First-principles data

[DFT (r2SCAN)] SbP2O7 (P2_1/c): elastic constant (C11) = 121 GPa, elastic constant (C12) = 26.2 GPa, elastic constant (C13) = 18.6 GPa, elastic constant (C22) = 82.2 GPa, elastic constant (C23) = 10.1 GPa, elastic constant (C33) = 137 GPa
[DFT (r2SCAN)] Pt2Sc2Si3 (Cmcm): mean interband ε2 from 800 to 2500 nm = 24
[DFT (r2SCAN)] Al2FeLa6 (P-62m): plasma frequency = 1.50 eV, rms Fermi velocity = 2.00 ×10⁵ m/s, resistivity times mean free path = 47.9 ×10⁻¹⁶ Ω m², lowest plasma frequency = 1.24 eV, highest plasma frequency = 1.93 eV, resistivity times mean free path along best axis = 33.2 ×10⁻¹⁶ Ω m²
[DFT (r2SCAN)] Sc3Pd4Al2 (P-3m1): formation energy = -0.9 eV per atom